Computed values

Ti6MnSb2 (P-62m) by DFT-r2SCAN → avg. Bader charge (Ti) 0.99 e, avg. Bader charge (Mn) -2.28 e, avg. Bader charge (Sb) -1.82 e
Y4BiAs3 (P6_3/mmc) by r²SCAN+rVV10 → avg. Bader charge (Y) 1.78 e, avg. Bader charge (Bi) -1.53 e, avg. Bader charge (As) -1.86 e
RbBiBeS3 (P2_1/m) by r²SCAN+rVV10 → avg. Bader charge (Rb) 0.83 e, avg. Bader charge (Bi) 1.38 e, avg. Bader charge (Be) 1.67 e, avg. Bader charge (S) -1.29 e
Sr2Zn4SnSi3 (P-4m2) by DFT-r2SCAN → avg. Bader charge (Sr) 1.38 e, avg. Bader charge (Zn) -0.02 e, avg. Bader charge (Sn) -0.28 e, avg. Bader charge (Si) -0.80 e